DFT results

Compound; Functional; Remark; Perfect-crystal cleavage energy for the planes of the boundary [J/m2]
(60-61)-twin boundary in WC-prototype TaN; r²SCAN; not checked against measurements; 6.91